According to PBEsol on HSE06 geometries, vanadium (V, which isn't a vacancy) on Al's site in alpha-Al2O3 (space group R-3c) (charge 0, spin 1, about C3 symmetry, nucleus: O with 4 Al at 1.85 to 1.97 Å, 3.89 Å from the atom with the most spin, mean of 3 alike) has an isotropic ¹⁷O hyperfine constant A_iso of -0.64 MHz, an anisotropic ¹⁷O hyperfine coupling constant b (A∥ = a + 2b) of -0.21 MHz, an oxygen-17 quadrupole coupling constant (QCC) of 2.18 MHz and a net unpaired spin inside the atomic Voronoi polyhedron of 0.001 electrons.